tantalum tungsten molybdenum selenide TaW2MoSe8 (space group #25), neutral interstitial Ta (Ta_{i}), 24-atom host supercell by PBE+D3(BJ) (remark: doubtful) => electronic density of states near the Fermi level (within about 0.4 eV) 0.421 states/eV per atom
molybdenum vanadium oxide MoV3O8 (space group #8) by r2SCAN => electronic density of states near the Fermi level (within about 0.4 eV) 0.264 states/eV per atom, spin polarization near the Fermi level 95.30 %, largest local magnetic moment (spin contribution) 1.237 μB
Pt4GeSi3 (space group P21/m), Ag substituting for Pt (next to 2 Ge, 4 Pt and 4 Si), 6.25% Ag by TPSS => electronic density of states near the Fermi level (within about 0.4 eV) 0.281 states/eV per atom
GePb2 (space group #119), neutral Ge vacancy (V_{Ge}), 30-atom host supercell by r2SCAN => electronic density of states near the Fermi level (within about 0.4 eV) 0.336 states/eV per atom